Simulation summary

compound; space group; case; theory; remark; result
beta-Ga₂O₃; C2/m, no. 12; W-on-Ga substitution, 6-coordinate Ga site, mean Ga–O bond length 2.00 Å, spin-only moments 1 μB (charge +2) and 2 μB (charge +1); DD-r2SCAN; "the host also self-traps holes; such values missed their lab check"; 0 K emission peak width (FWHM) for capture of a VBM hole by the +1 charge state 0.57 eV
As-doped Si (Fd-3m, 7.7×10²⁰ cm⁻³, 1.56 at.% substitutional As); -; neutral dopants on a regular lattice, r2SCAN cell of the dopant-free crystal, SOC off; HSE06 on r2SCAN geometries; not checked against measurements; height of the Fermi level above the conduction band bottom 0.230 eV
pair of neutral Cl and Pb atoms in vacuum; -; lowest-lying state found, classical elastic scattering, repulsive part of the interaction, vs. relative kinetic energy; scalar-relativistic r2SCAN; not checked against measurements; "transport cross section at 100 eV 4.68 Å²; transport cross section at 300 eV 2.85 Å²; transport cross section at 1000 eV 1.53 Å²; transport cross section at 3000 eV 0.778 Å²"
the reaction BBB* → B2* + B* on Al-terminated γ-TiAl(110); -; -; RPBE//rev-vdW-DF2; not checked against measurements; ΔEr (each adsorbed species calculated separately) 0.84 eV
a-InGaZnO₄ at a low density of 5.24 g/cm³; -; In atom (bonded to 4 O at 2.04 to 2.28 Å), pristine, quenched model 2; LAK on r2SCAN geometries; "such values missed their lab check, which had only other elements; a learned potential made the glass"; C_Q(¹¹⁵In) -419 MHz
Al₅W; P6₃22, no. 182; -; optB88-vdW//rev-vdW-DF2; not checked against measurements; "Gibbs formation energy at 200 °C, harmonic phonons -0.135 eV/atom; Gibbs formation energy at 300 °C, harmonic phonons -0.130 eV/atom; Gibbs formation energy at 400 °C, harmonic phonons -0.126 eV/atom"
(110) face of bare molybdenum; -; ordered monolayer of the alkyne C8H6 (R-C≡CH → RCC* + ½ H2, R = phenyl), 2-molecule cell, 4.77 molecules/nm²; optB88-vdW on rev-vdW-DF2 geometries; "this kind of calculation missed its lab check; such changes were mostly too negative; noisy by about 0.05 eV"; work function change upon coating -0.72 eV
bilayer MoS₂ (0° twist, halfway between AbA BcB and AbA CaC); -; sites labeled bottom to top, uppercase for anions, external vertical electric field D/ε0, upward taken as positive, frozen geometry; rev-vdW-DF2; not checked against measurements; energy relative to AbA BcB stacking at 2 V/nm 15.59 meV per unit cell
Si–H bond-breaking reaction of silicon with HF in aqueous media (cluster model: SiH(SiH₃)₂–H); -; 3 extra explicit H2O, [etchant] = 1 M, associative pathway; ωB97M-V/SMD//B3LYP-D4; this method missed its lab check; "gas-phase electronic contribution to ΔG‡ at 25 °C 97.2 kJ mol⁻¹; continuum solvation contribution to the Gibbs energy of activation at 25 °C -56.0 kJ mol⁻¹; zero-point component ΔE_ZPE of the Gibbs activation energy at 25 °C -1.5 kJ mol⁻¹; thermal enthalpy component of the free energy barrier at 25 °C 1.5 kJ mol⁻¹; entropy correction (-TΔS) to the Gibbs activation energy at 25 °C 44.5 kJ mol⁻¹"
gas-phase reaction AsH3 + NH3 → AsH2(NH2) + H2; -; -; ωB97M(2)//PBE0-D3(BJ); "not checked against measurements; the barrier from the reactants' complex may be much higher"; enthalpy of activation, ΔH‡, at T = 298 K for a single step, with separated reactants as the zero of enthalpy 249.6 kJ mol⁻¹
bixbyite In₂O₃; Ia3̄, no. 206; vacant In site paired with a Ti-on-In substitution, charge -1, spin 1/2, on the In site with 6 O at a mean 2.18 Å and the In site with 6 O at a mean 2.19 Å, about C1 symmetry, nucleus: In with 6 O at 2.10 to 2.27 Å, 2.27 Å from the atom with the most spin; DD-PBE0 on HSE06 geometries; this charge is never the stable one; "¹¹⁵In nuclear quadrupole coupling constant -105 MHz; spin density integrated over the atom's Voronoi cell -0.006 electrons"
a-Al₂O₃ with an OH site density of 7.2 sites/nm²; -; (1-ethyl-1,4-cyclohexadiene)(ethylbenzene)ruthenium adsorbed, in-plane cell area 1.11 nm²; transition-state theory on rev-vdW-DF2//r2SCAN+rVV10; "not checked against measurements; one patch of a glass that a learned potential made; the slab has a lower form"; "molecular desorption activation energy from the local Arrhenius slope at 250 °C 0.94 eV; log10 of the first-order rate constant for molecular desorption in s⁻¹ at 150 °C 7.4; log10 of the first-order rate constant for molecular desorption in s⁻¹ at 250 °C 9.6; log10 of the first-order rate constant for molecular desorption in s⁻¹ at 350 °C 11.0; log10 of the first-order rate constant for molecular desorption in s⁻¹ at 450 °C 12.0"
pair of neutral Pd and Os atoms in vacuum; -; lowest-energy state found, with respect to the isolated atoms; scalar-relativistic MP2; "not checked against measurements; lacks spin-orbit coupling, which matters here; less sure, as one determinant describes the pair poorly"; interaction energy at a separation of 1.8 Å 3.427 eV
gaseous Ta(NEt)I3; -; name: (ethylimido)triiodotantalum; binary-encounter-Bethe (BEB) theory on Hartree-Fock orbitals with an ωB97M-V threshold; "not checked against measurements; Hartree-Fock's electronic state may differ from DFT's"; "total EI cross section (10 eV) 0.361 Å²; total EI cross section (12 eV) 2.04 Å²; total EI cross section (15 eV) 6.38 Å²; total EI cross section (20 eV) 12.9 Å²; total EI cross section (30 eV) 20.6 Å²; total EI cross section (50 eV) 25.7 Å²"
antiperovskite La3InN; Pm-3m; r2SCAN structure; DFT (PBEsol); without dispersion, so weakly bound layers or chains may lie too far apart; mean Fermi velocity vF 4.75 ×10⁵ m/s
gaseous Hf(iPr)Cl3; -; name: trichloro(isopropyl)hafnium; ωB97M-V without VV10//ωB97X-D3(BJ); -; total dipole moment 1.59 D
deformation-type (intrinsic) stacking fault on (111) in a random fcc Ir₀.₅Rh₀.₅ alloy; -; no segregation; PBEsol on r2SCAN geometries; the same calculation in r2SCAN missed its lab check; SFE 294 mJ/m²
Ir₄YB₄; P4₂/n, no. 86; relaxed using the r2SCAN functional; r2SCAN with spin–orbit coupling; -; "ballistic-limit conductance per cross-sectional area, current crossing the (001) plane 0.344 ×10¹⁵ S/m²; ballistic-limit conductance per cross-sectional area, current crossing the (100) plane 0.155 ×10¹⁵ S/m²; ballistic-limit conductance per cross-sectional area, current crossing the (110) plane 0.158 ×10¹⁵ S/m²; ballistic-limit conductance per cross-sectional area, current crossing the (101) plane 0.317 ×10¹⁵ S/m²; ballistic-limit conductance per cross-sectional area, current crossing the (111) plane 0.294 ×10¹⁵ S/m²"
Si-terminated C54 TiSi₂(111) slab with Ru substituted at one Si site 0.6 Å below the surface; -; c > b > a cell setting, Ru does not stay on the site when relaxed; rev-vdW-DF2; "the clean surface is partly reconstructed; metastable, as a structure with a displaced host atom lies lower"; "height of the ruthenium atom over the uppermost atoms of the pristine surface -1.64 Å; off-centre displacement of the ruthenium atom 1.04 Å; Ru–Si nearest-neighbour distance 2.28 Å; Ru–Ti nearest-neighbour distance 2.56 Å; Ru Bader charge -1.54 e; greatest distance moved by a host atom 0.34 Å"
RP-type layered perovskite Ba₃Hf₂O₇; -; (001) film at +2% biaxial strain, space group Cmcm; DFT-LDA; "not checked against measurements; functionals give different space groups"; calculated electronic band gap 3.3 eV
polar Pca2₁ HfO₂ containing Sr on 3.12% of cation sites together with compensating O-site vacancies on 1.56% of O sites; -; (001) growth plane, -3% biaxial strain, disorder represented by a single quasi-random Hf₃₁SrO₆₃ supercell; r2SCAN+rVV10; not checked against measurements; "mean static dielectric constant at fixed strain 19.3; clamped out-of-plane dielectric constant of the film (static) 21.3; ⟨ε∞⟩ 4.71; long-axis (a) static dielectric constant, strain-clamped 17.1; static dielectric constant along b at fixed strain 19.4; static dielectric constant along the polar c axis at fixed strain 21.3"
gaseous Si(OMe)2; -; name: dimethoxosilicon; ωB97M-V//ωB97X-D3(BJ); -; energy of the relaxed cation relative to the cation at the neutral geometry -0.64 eV
polar orthorhombic (Pca21) Hf0.5Zr0.5O2 with In on 18.8% of the cation sites and compensating vacancies on 4.69% of the O sites; -; stress-free, one quasi-random Hf13Zr13In6O61 cell; r2SCAN+rVV10; "not checked against measurements; the polar phase is strongly distorted; a more distorted form of the stress-free polar phase is lower"; "bulk modulus (Voigt–Reuss–Hill average) 207 GPa; GH 87 GPa"
the product complex of the gas-phase silylation Ru(C2H5)Cp(CO)2 + SiH4 → Ru(C2H5)(SiH3)(CO)2 + CpH; -; singlet; r2SCAN-D4//ωB97X-D3(BJ); not checked against measurements; relative enthalpy ΔH at 298 K (isolated reactants taken as zero) 55.5 kJ mol⁻¹
β-Si3N4(0001) with 6.0 NH2 and 6.0 NH per nm²; -; "N atom (in C6H20N4Ta; bonded to 2 C and Ta; one of 3 alike) of the adsorbed product of the step N-Ta(NMe2)4* + NH3 → N-Ta(NH2)(NMe2)3* + HNMe2 (earlier: Ta(NMe2)5 binds at N-H and loses NMe2 as HNMe2), coverage 0.67 per nm²"; HSE06 ΔSCF on r2SCAN+rVV10 geometries; "not checked against measurements; the product may have lower forms"; core-level N 1s binding-energy shift (relative to N bonded to 2 C and Ta in gaseous Ta(NMe2)5, the mean over its unlike such atoms) -0.92 eV
the gas-phase ion-pair formation e⁻ + AsBr2 → AsBr⁺ + Br⁻ + e⁻; -; -; PBE0-D3(BJ)//ωB97X-D3(BJ); not checked against measurements; thermodynamic threshold (T = 0 K) 8.19 eV
antipolar Pbca phase of Hf₀.₅Zr₀.₅O₂ with 6.25% Ti substitution on the cation sublattice; -; in-plane lattice fixed to the polar phase's (111) plane at -1% biaxial strain, most stable orientation of this phase, one Hf₁₅Zr₁₅Ti₂O₆₄ special quasirandom structure; r2SCAN+rVV10; -; "cell volume per cation 32.66 Å3; (σxx + σyy)/2 with z along the plane normal, tensile positive -2.9 GPa"
TiC; Fm3̄m, no. 225; Ru solute, chemical potentials bounded by the elemental phases or spontaneous vacancy formation, competing compounds not considered; optB86b-vdW on r2SCAN geometries; the same calculation in r2SCAN missed its lab check; "activation energy for C-vacancy-mediated diffusion at equilibrium under Ti-rich conditions, referenced to the most stable site 4.88 eV; equilibrium activation energy for diffusion by the C vacancy mechanism, relative to its most stable site (C-rich limit) 7.46 eV"
the gas-phase reaction SiH2(NEt2)2 + HF → SiHF(NEt2)2 + H2; -; -; transition-state theory on CCSD(T)//PBE0-D3(BJ); "not checked against measurements; the barrier from the reactants' complex may be much higher"; "log10 k_eff (s⁻¹) per molecule at 100 Pa co-reactant pressure and 200 °C -10.1; log10 k_eff (s⁻¹) per molecule at 100 Pa co-reactant pressure and 300 °C -8.0; log10 k_eff (s⁻¹) per molecule at 100 Pa co-reactant pressure and 400 °C -6.6"
TaAl₃; I4/mmm, no. 139; D0_22 structure, 0.2 at.% excess Al; RPBE + transition-state theory with r2SCAN vibrations; "the same calculation in r2SCAN missed its lab check on diffusion in compounds; a lower path may exist"; "local Arrhenius slope −kB ∂ln D/∂(1/T) at 300 °C for net-transport, non-tracer D of Ta along c 4.97 eV; log10 of the mass-transport (non-tracer) diffusion coefficient of Ta along the c axis in cm²/s at 100 °C -67.2; log10 of the mass-transport (non-tracer) diffusion coefficient of Ta along the c axis in cm²/s at 300 °C -43.8; log10 of the mass-transport (non-tracer) diffusion coefficient of Ta along the c axis in cm²/s at 400 °C -37.3"
(111)-oriented SrF₂ surface; -; "top Sr atom (originally bonded to 7 F) carrying 2 Me2amd (the surface has 2 F fewer; Me2amd = N,N'-dimethylacetamidinate), 1.29 nm² slab cell"; r2SCAN+rVV10; -; "atomic charge of Sr from Bader analysis 1.69 e; total ligand charge by Bader partitioning -1.62 e; outward movement of the Sr atom 0.15 Å; shortest bond distance from the Sr atom to the surface 2.43 Å; number of surface bonds retained by the Sr atom 5"
bare monoclinic HfO2(-111); -; Cl atom (bonded to Hf of the surface) of reacted Si2Cl6 (split into Cl4Si2 (on Hf and O) and 2 × Cl (on Hf)), coverage 0.76 per nm²; HSE06 ΔSCF on r2SCAN+rVV10 geometries; "its lab check passed, but had no case like this; other products may be lower"; Cl 2p3/2 BE (vs. E_vac of the adsorbate-free surface, one-point calibration to experiment) 203.08 eV